Simulation summary

Within DD-RSH-CAM, Ru_Mg in tetragonal magnesium difluoride (remark: this charge state isn't settled) is found to have a distance from the Ru atom to its nearest neighbour, F (charge +4) of 1.82 Å, a displacement of the Ru atom from the lattice site (charge +4) of 0.01 Å, a distance from the Ru atom to its nearest neighbour, F (charge +2) of 1.86 Å, a displacement of the Ru atom from the lattice site (charge +2) of 0.01 Å, a distance from the Ru atom to its nearest neighbour, F (charge +1) of 1.96 Å and a displacement of the Ru atom from the lattice site (charge +1) of 0.00 Å.

Within r²SCAN, Ru_Ca in fluorite calcium difluoride (remark: this charge state isn't settled) is found to have a distance from the Ru atom to its nearest neighbour, F (charge -2) of 2.11 Å, a displacement of the Ru atom from the lattice site (charge -2) of 1.34 Å, a distance from the Ru atom to its nearest neighbour, F (charge -3) of 2.11 Å and a displacement of the Ru atom from the lattice site (charge -3) of 1.10 Å.

Interstitial Ru in α-AlF3 (space group R-3c) was studied in DD-RSH-CAM, where its distance from the Ru atom to its nearest neighbour, F (charge +2) equals 2.01 Å, its distance from the Ru atom to its nearest neighbour, F (charge +1) equals 2.27 Å, its distance from the Ru atom to its nearest neighbour, F (charge -1) equals 2.06 Å, its distance from the Ru atom to its nearest neighbour, F (charge -2) equals 2.02 Å and its distance from the Ru atom to its nearest neighbour, F (charge -4) equals 2.12 Å.